DFT results

CmCd3O4 in Pm-3m / r2SCAN / atomic volume 14.4 Å³ per atom
TaNbO5 in C2, point defect Ta(Nb)^0, 28-atom cell, from the pure elements / r2SCAN / E_f -0.59 eV
LaCdInGaAl4 in P4mm / r2SCAN / mean density of states in a window of roughly ±0.4 eV centred on EF 0.340 states/eV per atom
Ge3Si2C in P3m1, point defect v(Ge)^0 (next to 3 Ge and 1 Si), 24-atom cell / r2SCAN / mean outward displacement of first-shell atoms from the defect site -0.318 Å / largest displacement magnitude among host-lattice atoms 0.347 Å